{"formula": "MgMnTi₂O₆ (magnesium manganese titanium oxide)", "sg": "R3", "xc": "r²SCAN+U", "volume [Å³/atom]": 10.6}
{"formula": "Cd₄BeTe₅ (cadmium beryllium telluride)", "sg": "I-4", "case": "wavelength: 450, thickness: 1000, diameter: 30, bias: 2, gap: HSE06, bands: semilocal", "xc": "AMSET (on r²SCAN's bands)", "mobility of electrons in the photodiode [cm²/(V s)]": 459.3, "mobility of holes in the photodiode [cm²/(V s)]": 54.8}
{"formula": "LiGaO2", "sg": "Pna21", "case": "(110) surface", "xc": "DFT-r2SCAN", "surface energy [J/m2]": 1.40}
{"formula": "intermetallic Mg₃Ag₄", "sg": "R-3", "xc": "DFT-r2SCAN", "volume [Å³/atom]": 17.9}
{"formula": "CdN₂Si", "sg": "Pna2₁", "case": "V_Si×", "xc": "DFT-r2SCAN", "change of the net moment by a vacancy [μB]": 0.00}
{"formula": "Sc₅GaTe₄ (scandium gallium telluride)", "sg": "Cmcm", "xc": "r²SCAN+rVV10", "magnetic moment [μB/atom]": 0.00}
{"formula": "Ca₆FNSn₂", "sg": "Fm-3m", "xc": "DFT-HSE06", "calculated least direct gap [eV]": 0.62, "calculated band gap with spin-orbit coupling [eV]": 0.50, "density [g/cm³]": 3.59, "energy above competing phases [meV/atom]": -41}
{"formula": "Cs₃ErTe₃ (cesium erbium telluride)", "sg": "C2/m", "xc": "DFT-r2SCAN", "volume [Å³/atom]": 53.6}